First-principles data

Calculations on AgCuZrSe3 (space group Cmcm) with r2SCAN yield an average electron effective mass of 0.56 m_e. Calculations on Zn2Ga7Al2 (space group C2/m) with r2SCAN yield a computed Eg of 0.0 eV. With r2SCAN+rVV10, we obtain for Sr₂CaRh intermetallic (space group Cmcm, No. 63) a number of electrons in occupied 4d states per Rh atom of 9.1 and a barycentre of the filled part of the Rh 4d band referenced to the Fermi energy of -1.66 eV. With r2SCAN, we obtain for NiRh9Ir2 (space group P4/mmm) a volume of 14 Å³/atom. With r2SCAN, we obtain for Ga₃NO₃ (space group P1, No. 1) a number of electrons in occupied 4s states per Ga atom of 0.6, a centre of gravity of the occupied Ga 4s states with respect to the top of the valence band of -7.02 eV, a number of electrons in occupied 4p states per Ga atom of 0.8, a centre of gravity of the occupied Ga 4p states with respect to the top of the valence band of -4.30 eV, a number of electrons in occupied 2p states per O atom of 4.9 and a centre of gravity of the occupied O 2p states with respect to the top of the valence band of -4.06 eV. With r2SCAN+rVV10, we obtain for C₁₅H₁₆Cl₂N₂Pd (space group P1̄, No. 2) a formation energy relative to the convex hull of 181 meV atom⁻¹, an atomisation energy per atom of 4.84 eV/atom and a crystallographic density Dx of 1.79 g/cm³. Calculations on the actinium nitride AcN₂ (space group C2/c, No. 15) with r2SCAN yield a rigidity modulus of 43.0 GPa, a Young's modulus of elasticity of 113 GPa, a Poisson coefficient of 0.32, a crystallographic density Dx of 8.76 g/cm³, a bulk modulus of 102 GPa and an elastic anisotropy (universal index) of 1.8. With r2SCAN, we obtain for Ti₅CoPd₄ intermetallic (space group Pmm2, No. 25) a bulk resistivity times mean free path along the axis where the product is largest of 18.7 ×10⁻¹⁶ Ω m². With r2SCAN, we obtain for YAuGa₃ intermetallic (space group I4̄m2, No. 119) a number of electrons in occupied 4d states per Y atom of 2.1, a barycentre of the filled part of the Y 4d band referenced to the Fermi energy of -2.55 eV, a number of electrons in occupied 5d states per Au atom of 9.5, a barycentre of the filled part of the Au 5d band referenced to the Fermi energy of -5.55 eV, a number of electrons in occupied 4s states per Ga atom of 1.0 and a barycentre of the filled part of the Ga 4s band referenced to the Fermi energy of -7.54 eV. With r2SCAN, we obtain for Pd₂CuZn intermetallic (space group P4/mmm, No. 123) a lightness in the CIE L*a*b* color space of 81, an a* of 1, a b* of 5 and a C* of 6. Calculations on NbPd3Se4 (space group P-43m) with r2SCAN+rVV10 yield a Drude plasma frequency of 2.61 eV, a root-mean-square Fermi velocity of 2.24 ×10⁵ m/s and a product of electrical resistivity ρ and carrier mean free path λ of 18.2 ×10⁻¹⁶ Ω m². With r2SCAN, we obtain for LiSrHg2F8 (space group P-1) a volume of 14 Å³/atom. Calculations on Ca3GdTi4O12 (space group Pm) with r2SCAN+U yield a number of electrons in occupied 2p states per O atom of 5.0 and a barycentre of the filled part of the O 2p band referenced to the Fermi energy of -5.38 eV. Calculations on Sr₄Pt₃Au intermetallic (space group Pmm2, No. 25) with r2SCAN yield an interband contribution to ε2 at 0.5 eV of 10, an interband contribution to ε2 at 0.75 eV of 7.4, an interband contribution to ε2 at 1 eV of 12, an interband contribution to ε2 at 1.25 eV of 13, an interband contribution to ε2 at 1.5 eV of 12 and an interband contribution to ε2 at 2 eV of 13. With r2SCAN, we obtain for BaMo₂O₁₂P₂ (space group P2₁/c, No. 14) a ∂Eg/∂p of 54.3 meV/GPa, a computed hydrostatic deformation potential of the gap (dE_g/dlnV) of -3.17 eV, a computed derivative of the smallest direct gap with respect to ln V of -2.94 eV and a bulk modulus of 58.5 GPa. Calculations on the rubidium yttrium neptunium telluride Rb₃Y₃NpTe₈ (space group R3̄m, No. 166) with r2SCAN+rVV10 yield a conduction-band density-of-states effective mass of 6.2 m_e, a conduction-band effective DOS at room temperature of 3.8e+20 cm⁻³, a spacing of the two lowest conduction bands in the spin channel of the CBM of 0.00 eV, an energy distance to the bottom of the conduction band of opposite spin of 1.11 eV, a hole mass of 1.1 m_e and a hole density-of-states effective mass of 1.5 m_e.